First-principles data

Compound & Space group & System & Functional & Lattice constant a [Å] & Lattice constant b [Å] & Lattice constant c [Å] & Mean distance from the doped site to its 4 nearest neighbours [Å] & Change in volume per atom [%] \\
\hline
Al5Sb3Se3 & No. 25 & Si_Al (next to 3 Sb and 1 Se), x_Si = 5% & r2SCAN & 4.195 & 12.44 & 5.976 & 2.542 & -0.260 \\